DFT results

Within PBEsol, CuPt-ordered In₀.₅Ga₀.₅Sb (under biaxial strain of +1.5% in the (0001) plane, other dimensions fixed) is found to have an E_strained − E_unstrained of 4.546 meV atom⁻¹ and a mean in-plane stress σ_∥ (positive = tensile) of 1.537 GPa.
LaIr2 [Fd-3m] (-3% biaxial strain in the (001) plane) was studied in PET-OMAD-S (machine-learned potential), where its E_strained − E_unstrained equals 22.51 meV atom⁻¹ and its mean in-plane stress σ_∥ (positive = tensile) equals -6.988 GPa.
ScIn₃O₆ (scandium indium oxide) [P3̄m1, #164] (+1.6% strain along the [112̄0] axis, no transverse cell relaxation) was studied in SevenNet-0+D3(BJ) (machine-learned potential), where its E_strained − E_unstrained equals 2.454 meV atom⁻¹ and its uniaxial normal stress (compression negative) equals 3.587 GPa.
CuS (copper sulfide) [P4₂/mmc, #131] ((001) in-plane biaxial strain of +1%) was studied in PET-MAD-S 1.6 (machine-learned potential), where its E_strained − E_unstrained equals 1.185 meV atom⁻¹ and its mean in-plane stress σ_∥ (positive = tensile) equals 1.028 GPa.
the Mo-Ru-Ag compound Mo₂Ru₃Ag₃ [Amm2, #38] (applied [001]–[010] shear of +1.8%) was studied in MACE-MPA-0 (machine-learned potential), where its E_strained − E_unstrained equals 0.542 meV atom⁻¹ and its shear stress component equals 0.634 GPa.
Within PBE, ordered Ge₀.₅Sn₂.₅N₄ [Pm, #6] ((001) in-plane biaxial strain of +1%) is found to have an E_strained − E_unstrained of 1.516 meV atom⁻¹ and a mean in-plane stress σ_∥ (positive = tensile) of 1.488 GPa.
Within PBEsol, FeCo2NiB2 [Cm] (+2% biaxial strain in the (010) plane, other dimensions held) (remark: doubtful) is found to have an E_strained − E_unstrained of 12.49 meV atom⁻¹.
ZrSnO4 [Cmmm] (-2% biaxial strain in the (010) plane) was studied in MACE-MPA-0 (machine-learned potential), where its E_strained − E_unstrained equals 16.91 meV atom⁻¹ and its mean in-plane stress σ_∥ (positive = tensile) equals -10.74 GPa.
Within MACE-MPA-0 (machine-learned potential), the Ni-Ag-Cu-Sn compound Ni₃Ag₂CuSn₂ [Pmm2, #25] ((001) in-plane biaxial strain of +1%) (remark: doubtful: it relaxed to a cell whose proportions differ from the given one's by over 8%) is found to have an E_strained − E_unstrained of 0.216 meV atom⁻¹ and a mean in-plane stress σ_∥ (positive = tensile) of 0.206 GPa.
1T-HfS₂ ((0001) in-plane biaxial strain of +0.5%) was studied in LDA, where its E_strained − E_unstrained equals 0.480 meV atom⁻¹ and its mean in-plane stress σ_∥ (positive = tensile) equals 0.877 GPa.
the Co-Pd compound Co₆Pd [P3̄m1, #164] (under biaxial strain of +1.5% in the (0001) plane, other dimensions fixed) was studied in PET-OMat-S (machine-learned potential), where its E_strained − E_unstrained equals 6.877 meV atom⁻¹ and its mean in-plane stress σ_∥ (positive = tensile) equals 6.162 GPa.
SnGeS₃Se [P1, #1] ((001) in-plane biaxial strain of +1.5%) was studied in r²SCAN, where its E_strained − E_unstrained equals 0.457 meV atom⁻¹ and its mean in-plane stress σ_∥ (positive = tensile) equals 0.177 GPa.